First-principles data

Crystal & Case & Theory & Remark & Solution energy (taking up bixbyite Dy2O3 and giving off monoclinic HfO2) [eV per Dy] & Change on doping in the vacuum-level step (face near the dopants minus far face) [eV] \\
\hline
freestanding (-111)-oriented monoclinic HfO2 (P21/c) thin film with a thickness of 6 cation layers & Dy-doped in the top cation layer, 2 Dy on Hf sites and 1 oxygen vacancy per 44 Å², unpassivated & r2SCAN+rVV10 & not checked against measurements & -0.407 & -1.09 \\